Simulation summary

wurtzite AlN [P63mc], Be on Al's site next to Zn on Al's site, charge +1, spin 3/2, about Cs symmetry, nucleus: Al with 4 N at 1.87 to 1.90 Å, 1.89 Å from the atom with the most spin, mean of 2 alike / r2SCAN on HSE06 geometries (remark: a lower, rearranged state exists; a state with opposed spins is lower; the ground state is unsure) / quadrupole coupling eQVzz/h of ²⁷Al 4.59 MHz / net spin on the atom (in its Voronoi cell) -0.003 electrons
reaction Co(CO)$_{4}$* → Co(CO)$_{3}$* + CO* on Co/Si-terminated CoSi(100) precovered with 3.4 CO per nm², 1.17 nm² cell / optB88-vdW//rev-vdW-DF2 (remark: the same calculation in rev-vdW-DF2 missed its lab check on clean surfaces' barriers; it may split as it lands; only an estimate, as no saddle converged; the top lies below the separated reactants or products) / activation barrier from the adsorbed reactant -0.07 eV
H-terminated Si(100)-(2×1) (one H per dimer atom), Mn atom (in C7H9Mn; bonded to 5 C, and to Si of the surface) of the adsorbed product of the step Si-H* + Mn(EtCp)2 → Si-Mn(EtCp)* + EtCpH, coverage 0.85 per nm² / r2SCAN+rVV10 (remark: the product may have lower forms) / shortest bond length Mn-C 2.29 Å / longest bond length Mn-C 2.35 Å / bond length Mn-Si (to the surface) 2.45 Å / height above the adsorbate-free surface's top heavy atom 2.3 Å
monoclinic HfO2 [P21/c], N on O's site next to a vacancy of O, on the O site with 3 Hf neighbours at a mean 2.08 Å and the O site with 3 Hf neighbours at a mean 2.08 Å, net spin 0 μB at charge +3 and 1 μB at charge +2, in a metastable form at charge +2 / HISS (remark: one charge is never the lowest (negative U); such values missed their lab check) / vertical emission energy if radiative (electron capture at charge +3) 0.95 eV / vertical photoionization energy (electron release from charge +2) 3.57 eV